monoclinic Sr$_2$Sc$_2$O$_5$ [C2/m], (110) surface, 7.7 Å thick by HISS => computed lowest direct bandgap 4.553 eV
1T-PdTe$_2$, point defect In$_{Pd}$, 1/9 substitution by HISS => DOS within ~0.4 eV of E$_F$ 0.384 states/eV per atom
Ca2YAu2AgIn3 [Amm2] by MACE-MPA-0 (machine-learned potential) => lowest zone-center optical phonon frequency (negative if imaginary) 56.94 cm^-1
triclinic ordered Hg$_{0.75}$Zn$_{0.125}$Cd$_{0.125}$Te [P1] by PET-MAD-S 1.6+D3(BJ) (machine-learned potential) => incompressibility 42 GPa
orthorhombic Hf$_2$Ti$_2$Al$_3$ [Cmmm] by PBEsol => DOS within ~0.4 eV of E$_F$ 0.603 states/eV per atom
tetragonal GdCo$_2$Si$_2$ [I4/mmm], neutral point defect V$_{Si}$, 40-atom simulation cell, with respect to the elemental phases by PET-OMat-S (machine-learned potential) => formation energy E$_f$ 3.5 eV
trigonal TiRhAs [P31m] by r²SCAN+rVV10 => DOS within ~0.4 eV of E$_F$ 0.666 states/eV per atom
orthorhombic Ba$_2$Cu$_3$O$_5$ [Cmmm], neutral point defect V$_{Cu}$ (site 2 of 2), 50-atom simulation cell by PBEsol => DOS within ~0.4 eV of E$_F$ 0.317 states/eV per atom
YSc3Zn8 [P3m1], neutral Y-on-Zn antisite (site 4 of 4), 36-atom cell by HSE06 => DOS within ~0.4 eV of E$_F$ 0.554 states/eV per atom
MnHfAs2O8 [I-4m2], neutral As vacancy (site 1 of 2), 36-atom cell, from the pure elements by PBEsol (remark: not the ground state) => formation energy E$_f$ 4.0 eV
Zr6GeSb2 [P-62m], (10-10) surface, 19.5 Å film by r2SCAN => average nearest-neighbor distance 2.844 Å, film thickness measured between the outermost atomic centers 17.80 Å, minimum nearest-neighbour distance 2.713 Å
monoclinic ordered Ga$_{0.6}$Al$_{0.4}$P$_{0.2}$As$_{0.8}$ [Cm], (010) surface, 4.0 Å thick by LDA => computed lowest direct bandgap 1.805 eV
tetragonal Cs$_2$MgCl$_4$ [I4/mmm], (001) surface, 8.4 Å thick by LDA => CBM depth below vacuum 0.4 eV
tetragonal ordered RhIn$_{0.2}$Al$_{0.8}$ [P4/mmm] by PBEsol (remark: without LO-TO splitting) => highest phonon wavenumber at q = 0 (without LO–TO splitting) 404 cm^-1
BaSrZn2Sn2 [P-3m1], (11-20) surface, 6.9 Å film by PBEsol => work function φ 3.6 eV
cubic TiMn$_2$Sb [Fm-3m], (110) surface, 4.2 Å thick by PBEsol+SOC (remark: doubtful) => surface energy γ 1.7 J m⁻²